Simulation summary

| compound | symmetry | case | functional | remark | result |
|---|---|---|---|---|---|
| monoclinic ZrO2 | P21/c | Zr-site Ir, charge 0, spin 1/2, about C1 symmetry, nucleus: Zr with 7 O at 2.05 to 2.26 Å, 3.2 Å from the atom with the most spin | r2SCAN on HSE06 geometries | hardly checked against measurements for such a metal; the isotropic part lacks core polarization; in a test radical the isotropic part was over 25% off the all-electron value | axial hyperfine parameter b of ⁹¹Zr (defined by A∥ = a + 2b) -1.47 MHz |
| α-cristobalite SiO2(101) with a single-silanol density of 4.9 nm⁻² | - | band of the C-H stretch of CH bonded to two C and Ir (mixed with the antisymmetric C-H stretch of CH2 bonded to two C; 5 modes per cell) at the reacting site after the step O-H* + Ir(EtCp)(cod) → O-Ir(cod)* + EtCpH (cod = 1,5-cyclooctadiene), 1.6 nm² cell | GGA-PBEsol | not checked against measurements; another conformer than in r2SCAN+rVV10; the product may have lower forms | infrared band strength per cell for out-of-plane polarisation 8.9 km/mol |
| InMe3 adsorbed on bare tetragonal SrTiO3(001), SrO-ended | - | coverage 0.83 per nm², intact | HSE06-D3//r2SCAN+rVV10 | not checked against measurements; the real surface's reconstruction is left out | adsorption energy (negative if bound) -2.40 eV |
| interstitially incorporated Ni in amorphous MgAl2O4 | - | mean over cells' lowest sites | r²SCAN | not checked against measurements; a learned potential made the glass | (2+/+) double donor level above the valence band 1.74 eV; (+/0) donor level above the valence band 3.00 eV; (0/-) acceptor level above the valence band 3.99 eV |